First-principles data

compound  space group  functional  remark  highest zone-center phonon frequency [cm-1]
Ba2ClP7  P21/m  r²SCAN+rVV10  without LO-TO splitting  484
O8SnV3  P1  PBEsol+U  without LO-TO splitting  765
BrCdS2Sb  C2/m  r²SCAN+rVV10  without LO-TO splitting  321
AgInTeS  Cc  r²SCAN+rVV10  without LO-TO splitting  302
Al2C2Sr  P-3m1  r²SCAN  without LO-TO splitting  579
CaHMnO5Si  P212121  r²SCAN+U  without LO-TO splitting  2547
Sb4O5Cl2  P21/c  r²SCAN+rVV10  without LO-TO splitting  850
C2H6N4O  P21/c  r²SCAN+rVV10  without LO-TO splitting  3595
NaBN2H6  P21/c  r²SCAN  without LO-TO splitting  3490
GaMnO6Ta  P42nm  r²SCAN+U  without LO-TO splitting  846
O5Sc2Se  P21/c  r²SCAN  without LO-TO splitting  884
MoS4Se4W3  P-6m2  r²SCAN+rVV10  without LO-TO splitting  429
ThOs4As12  Im-3  r²SCAN  without LO-TO splitting  283
diniobium carbide  P-3m1  r²SCAN  without LO-TO splitting  614
Gd3YO6  R-3  r²SCAN  without LO-TO splitting  605
Bi2BrO4Tm  P4/mmm  r²SCAN  without LO-TO splitting  557
dicalcium magnesium disilicate  P21/c  r²SCAN  without LO-TO splitting  1032
Cl9Na2O2Pr4  P21/m  r²SCAN  without LO-TO splitting  521
Ca2N2Se  P-1  r²SCAN  without LO-TO splitting  1521
Na2O6SnTe  P21/c  r²SCAN  without LO-TO splitting  806
CuEuS3Tm  Cmcm  PBEsol+U  without LO-TO splitting  308
Pd3Rb2Se4  Fddd  r²SCAN+rVV10  without LO-TO splitting  254
AmF8K3  I4/mmm  r²SCAN  has imaginary modes; without LO-TO splitting  488
O3SrTa  P4/mbm  r²SCAN  has imaginary modes; without LO-TO splitting  708